Simulation summary

* CsKO [C2/m], neutral K-on-Cs antisite, 36-atom cell, from the pure elements: HSE06 (remark: doubtful: it includes the strain energy of another functional's geometry) E_f 0.00 eV
* Al2O3 [Pm], neutral O vacancy (site 3 of 9), 30-atom cell, Al-rich: PBEsol E_f 1.46 eV
* HgZnSeTe [R3m, rhombohedral], neutral Zn antisite on the Hg site (next to 3 Se and 1 Te), relative to the pure elements, supercell of 32 atoms: r2SCAN+SOC (remark: doubtful: it includes the strain energy of another functional's geometry) E_f -0.83 eV
* C15 ZrCr₂ [Fd3̄m, cubic], neutral Zr antisite on the Cr site, supercell size: 24 atoms, chemical potential limit: Cr-rich: SevenNet-l3i5 (machine-learned potential) E_f 1.77 eV